DFT results

orthorhombic BiSbSe3 (Pnma, no. 62); HSE06 with spin-orbit coupling; calculated energy gap: 1.0 eV
monoclinic AsIn7S48Sb24 (Cm, no. 8); HSE06+D3; calculated energy gap: 1.8 eV
NaScS2 (R-3m); DFT-r2SCAN; calculated energy gap: 2.0 eV
Rb2Cd3SnP4 (P-3m1); HSE06+D3; calculated energy gap: 1.0 eV
monoclinic Ge2O6Ti (C2/c, no. 15); DFT-HSE06; calculated energy gap: 5.1 eV
monoclinic Ag16MoS24Sn7Te8Zn8 (Cm, no. 8); DFT-HSE06; calculated energy gap: 0.6 eV
monoclinic As16P16Si17Zn15 (C2, no. 5), nonmagnetic calculation; r2SCANh; calculated energy gap: 0.7 eV
trigonal BaBi2Mg2 (P-3m1, no. 164); r2SCANh; calculated energy gap: 1.4 eV
triclinic Ag16Al15InS24Se8 (P1, no. 1); r2SCANh; calculated energy gap: 2.8 eV
Ca6RuO8 (Fm-3m); DFT-HSE06; calculated energy gap: 2.1 eV
MnCd4In8Sn3As16 (I-4m2); DFT-HSE06; calculated energy gap: 0.0 eV
orthorhombic PZn (Pbca, no. 61); DFT-HSE06; calculated energy gap: 1.4 eV